First-principles data

[r²SCAN-L] Zr3O (P6322): average DOS within approximately ±0.4 eV of the Fermi level = 0.680 states/eV per atom
[r²SCAN+SOC] HfN6Nb4Ta (P-6m2), O on the N site (next to 3 Nb and 3 Ta), 1 in every 24 substituted: average DOS within approximately ±0.4 eV of the Fermi level = 0.192 states/eV per atom
[DFT-PBEsol] C3Se2Y6 (C2/m), neutral missing Se atom, periodic cell with 33 atoms: average DOS within approximately ±0.4 eV of the Fermi level = 0.491 states/eV per atom
[r²SCAN+rVV10+SOC] AlBaZn2 (R-3m), neutral Zn-on-Al antisite, periodic cell with 32 atoms: average DOS within approximately ±0.4 eV of the Fermi level = 0.595 states/eV per atom
[DFT-r2SCAN] Ba2In2Bi2P (C2/m), Sn substituting for Bi, 1 in 8: average DOS within approximately ±0.4 eV of the Fermi level = 0.281 states/eV per atom
[sX-LDA] PtSTe (P2_1/m), neutral missing Pt atom, periodic cell with 24 atoms: average DOS within approximately ±0.4 eV of the Fermi level = 0.283 states/eV per atom
[DFT-r2SCAN] FePt4Pd4 (I4/mmm), neutral Pd vacancy, 27-atom cell: average DOS within approximately ±0.4 eV of the Fermi level = 0.920 states/eV per atom, spin polarisation in the vicinity of the Fermi level = -11.60 %, net spin magnetization integrated over the cell = 17.3 Bohr magnetons, maximum atom-resolved spin moment = 3.509 Bohr magnetons
[DFT (LDA)] Hf3Mn2Zr (P4/mmm): average DOS within approximately ±0.4 eV of the Fermi level = 1.363 states/eV per atom
[DFT-PBEsol] Al4Au3Ca2Mg (C222), Ga on the Al site (site 1 of 3), 1 in every 12 substituted (remark: doubtful: it relaxed to a cell whose proportions differ from the given one's by over 8%): average DOS within approximately ±0.4 eV of the Fermi level = 0.494 states/eV per atom
[r²SCAN+D3(BJ)] Bi2OSr3 (Cmcm): average DOS within approximately ±0.4 eV of the Fermi level = 0.172 states/eV per atom
[DFT-HSE06] delta-MoN (P63mc), La substituting for Mo (site 1 of 2), 1 in 16: average DOS within approximately ±0.4 eV of the Fermi level = 0.301 states/eV per atom
[DFT-HSE06] B3Ir (P-6m2): average DOS within approximately ±0.4 eV of the Fermi level = 0.303 states/eV per atom
[r²SCAN+D3(BJ)] S7SeSn3Ta (P3m1), Sb on the Ta site, 1 in every 4 substituted: average DOS within approximately ±0.4 eV of the Fermi level = 0.142 states/eV per atom
[DFT-r2SCAN] Cu9Ga2Sc (R-3m), Al on the Ga site, 1 in every 8 substituted: average DOS within approximately ±0.4 eV of the Fermi level = 0.458 states/eV per atom
[DFT-HSE06] Rh8Sb2Zr (Immm): average DOS within approximately ±0.4 eV of the Fermi level = 0.514 states/eV per atom
[HISS] Hf4TiC2N3 (Immm), S substituting for C, 1 in 6: average DOS within approximately ±0.4 eV of the Fermi level = 0.256 states/eV per atom